Computed values

crystal	space group	system	functional	WF [eV]
Ta2Be	I4/mcm	(100) surface	r²SCAN	4.1
ThCr2Si2-type SrPd₂Sb₂	-	(1 0 5) surface plane	r²SCAN	3.5
Hf₂Pd	I4/mmm	(1 0 3) surface plane	r²SCAN	4.0
BaAg₂Sn₂	I4/mmm	(1 0 3) surface plane	r²SCAN	3.6
Sc₄CS₂	Cmmm	(2 0 1) surface plane	r²SCAN	2.8
Y4ZrN5	C2/m	(101) surface	r²SCAN	1.9
SrNiIn₄	Cmcm	(1 5 0) surface plane, spin polarisation off	GGA-PBEsol	3.7
Fe5Al6	Immm	(114) surface	r²SCAN+rVV10	4.4
HfZr₂Bi₃	Cmcm	(0 1 0) surface plane	r²SCAN	4.3
CaNi₅Si₂	Immm	(0 1 1) surface plane, spin polarisation off	r²SCAN	2.8
full-Heusler Co₂MnSn	-	(2 1 0) surface plane	r²SCAN+rVV10	4.3
Sc₄CoPt	I422	(3 0 1) surface plane	r²SCAN	3.2
Th₄B₂C₄O	C2/m	(1 1 1) surface plane	r²SCAN	2.4
monoclinic BaIrO3	C2/m	(100) surface	r²SCAN	3.0
Sc₃RuSi₃	Pnma	(1 0 1) surface plane	r²SCAN	3.6
FeTa₃S₆	P6₃22	(0001) surface plane	r²SCAN	4.2